Computed values

- Sr₂CuGe₂ (C2/m): r2SCAN shortest Ge–Ge distance 2.48 Å, nearest-neighbour bond length d(Cu–Ge) 2.50 Å, nearest-neighbour bond length d(Sr–Ge) 3.12 Å
- NiVTe (P3̄m1): r²SCAN+rVV10 maximum ρλ over the transport axes 89.2 ×10⁻¹⁶ Ω m², spin polarization P of the electric current 26 %